Simulation summary

Crystal	Case	Theory	Remark	ΔEf [Mo(s), CH4(g), H2O(g), H2(g) reference] [eV]
MoO(acac)2(OH) adsorbed on Mo(111)	acac: acetylacetonate	rev-vdW-DF2	this method missed its lab check; close to its periodic image, so may depend on the cell's size	2.36